crystal, symmetry, system, method, remark, result
Cs2OsCl5Br, No. 107, -, DFT-PBEsol, -, magnetic moment 0.22 μB per atom
Zn4SSe2Te, Amm2, -, DFT-r2SCAN, -, elastic Debye temperature 280.9 K
intermetallic YScAgCu(110), No. 216, 9.7 Å film, DFT-HSE06, -, density of states within about 0.2 eV of the Fermi level 0.670 states/eV per atom
LuWO4Cl, P-1, "F substituting for Cl, 1 in 4", DFT-HSE06, doubtful: it includes the strain energy of another functional's geometry, substitution energy -2.18 eV